When the etch step Cl2(g) → Cl (held as an anion, near the surface but with no covalent bond to it) + Cl (on the site's neighbour Si), with the surface's Si-Si parted, and Si-H formed (the first reaction of Cl2 near the Si-Si chain bond of (*Si)(*SiH)2SiH) on Si(110) surface with each topmost Si atom bonded to one H atom (supercell cross-section 1.25 nm²) is calculated with RPBE//r2SCAN+rVV10 (remark: not checked against measurements; the path was followed in a higher electronic state), the reaction energy ΔEr (product relative to isolated reactants) is 0.40 eV.
When the aqueous cleavage of the Si-Sb bond of SiH2(OH)-SbH2 (a cluster model of antimony-doped silicon) by HF with H3O⁺ (explicit solvation by 3 extra waters, 1 molar etchant in preassociated form, associative channel) is calculated with LC-ωPBE-D3(BJ)/SMD//B3LYP-D4 (remark: this method missed its lab check), the ΔGRC relative to isolated reactants (T = 25 °C) is 18.5 kJ mol⁻¹, the activation free energy ΔG‡ from the isolated reactants to TS1 at 25 °C (H transfer with formation of the Si-F bond) is 72.6 kJ mol⁻¹, the relative Gibbs energy of the intermediate adduct (25 °C, separated reactants taken as zero) is 68.5 kJ mol⁻¹, the ΔG(separated reactants → TS2) for Si–Sb bond cleavage with transfer of hydrogen at 25 °C is 85.6 kJ mol⁻¹ and the Gibbs energy ΔG of the post-reactive complex relative to the reactants at infinite separation (25 °C) is -65.8 kJ mol⁻¹.
We ran r2SCAN+rVV10 on the etch step *AlF2 + *O + HF(g) + HF(g) → *AlF2-F + *O-H + HF(g) (HF splitting its H-F bond over AlF2 and O, with a second HF as the proton's relay) on fluorinated α-Al2O3(0001), with 5.1 terminal F and 5.1 bridging F per nm² (1.37 nm² cell) (remark: not checked against measurements; a better way to the gas may need less; other bonds change too; the product isn't quite the equation's) and found that its desorption energy E_des of the volatile product is 0.66 eV.
When SiH2I2* dissociation into SiHI2* and H* on Si-terminated CoSi2(111) with 5.4 preadsorbed Co atoms per nm² (cell cross-section 1.12 nm^2) is calculated with optB88-vdW//rev-vdW-DF2 (remark: the same calculation in rev-vdW-DF2 missed its lab check on clean surfaces' barriers; no saddle was found on the path; it binds differently on the clean surface; the clean surface's value is doubtful), the adsorbate-induced change in the proposed pathway's maximum energy with respect to the clean surface (gas reference) is -2.46 eV.
We ran r2SCAN+rVV10 + SOC on CO at the Se site of a free-standing CdI2-type (1T) PtSe2 monolayer (remark: an unsure charge correction; such values missed their lab check) and found that its (1+/2+) charge transition level above the VBM is -0.91 eV, its (1+/2+) charge transition level below the CBM is 2.31 eV and its vacuum-referenced (+2/+1) charge transition level is -6.66 eV.
We ran HSE06 on r2SCAN geometries on a Zn atom (bonded to 4 O at 1.91 to 2.04 Å) in amorphous In-Zn oxide (In:Zn = 5:1) (defect-free, quenched sample 4) (remark: such values missed their lab check; a learned potential made the glass) and found that its ⁶⁷Zn NQCC (C_Q) is 29.4 MHz.
We ran RPBE//rev-vdW-DF2 on the surface reaction IrF6(ads) → IrF5(ads) + F(ads) on IrAl(110) (Al/Ir termination, Al precoverage 3.9 nm⁻²) (cell cross-section 1.02 nm^2) (remark: only an estimate, as no saddle converged; the clean surface's value is doubtful; the top lies below the separated reactants or products) and found that its ΔEa,app (covered − clean), with gas-phase reference states is -4.27 eV.
We ran RPBE//rev-vdW-DF2 on the surface reaction CCO_ads → CO_ads + C_ads over Ir(100) (remark: not checked against measurements) and found that its ΔE_rxn (species adsorbed separately) is -1.00 eV.